DFT results

α-cristobalite SiO2(101) with 4.9 single silanols per nm², reaction O-H* + Hf(OEt)4 → O-Hf(OEt)3* + EtOH (first ligand exchange), 1.63 nm² cell | r²SCAN+rVV10 (remark: this method missed its lab check on barriers; no saddle was found; the barrier from the intact adsorbed state is unknown) | activation barrier from the start of the path: 0.00 eV | overall reaction barrier, maximum energy rise from any state to a subsequent state, including product desorption: 1.00 eV
Si(100)-(2×1) surface with every surface dimer terminated by one F per atom, etch step (*Ge)2SiF2 + HF(g) → (*Ge)SiF3 + *GeH (HF breaking the Si-Ge back bond; once the site has reacted with 1 F2; Ge in place of two of the site's Si neighbours), 1.18 nm² surface cell | ωB97M-V//r²SCAN+rVV10 with a CCSD(T) cluster correction (remark: r2SCAN+rVV10 missed its lab check on barriers) | ΔE‡ relative to the adsorbed state: 1.66 eV | transition state energy with respect to the separated reactants: 1.35 eV | reverse barrier: 2.45 eV | largest cumulative energy rise between any state and a later one on the reaction pathway: 1.66 eV